rMS-RPBEl gives Li2US3 (C2/m) a highest spin moment of any atom of 2.012 μ_B.
PBE+U gives Sr2Ca2Cr3O10 (I4/mmm) a highest spin moment of any atom of 2.050 μ_B.